Computed values

compound  symmetry  system  functional  remark  result
B2FeInO6  R-3, #148  -  TASK  not the ground state  magnetic moment per atom 0.50 Bohr magnetons per atom
Al2As3In2P  P3m1, #156  +2.4% (10-10) biaxial strain, out-of-plane dimension fixed  HSE  without LO-TO splitting  maximum zone-center phonon frequency (no LO-TO splitting) 403 cm^-1
TaIrSi  F-43m  -3% uniaxial strain along [111]  GGA-PBEsol  -  calculated VBM–CBM gap 0.63 eV
CoIrV  P6_3/mmc, #194  +1.5% (0001) biaxial strain, out-of-plane dimension fixed  MACE-MPA-0 (machine-learned potential)  without LO-TO splitting  maximum zone-center phonon frequency (no LO-TO splitting) 196 cm^-1